Electrons in Ba2ScTaS6 in P21/c was studied in HSE06+SOC, where its highest power factor over relaxation time (300 K) equals 25 ×10¹⁰ W/(m K² s), its highest power factor over relaxation time (600 K) equals 52 ×10¹⁰ W/(m K² s) and its highest power factor over relaxation time (900 K) equals 75 ×10¹⁰ W/(m K² s).
GdVO4 in I41/a (at 600 K) was studied in DFT-r2SCAN, where its median free path (heat carriers) equals 13 nm, its median speed (heat carriers) equals 2.9 km/s and its median lifetime (heat carriers) equals 3.7 ps.
Within r2SCAN+rVV10, tetragonal TmAgTe2 is found to have a rms displacement at 298 K (Ag, c) of 0.157 Å, a rms displacement at 298 K (Ag, perpendicular to c) of 0.155 Å, a rms displacement at 298 K (Tm, c) of 0.104 Å, a rms displacement at 298 K (Tm, perpendicular to c) of 0.106 Å, a rms displacement at 298 K (Te, c) of 0.105 Å and a rms displacement at 298 K (Te, perpendicular to c) of 0.108 Å.
The Ga 2p core level of cubic Ga8As7N in F-43m (reference: gallium, in space group 64) was studied in DFT-r2SCAN, where its binding energy from the Fermi level equals 1116.77 eV, its binding energy shift equals 0.37 eV, its initial state part of the shift equals -0.24 eV and its screening part of the shift equals 0.62 eV.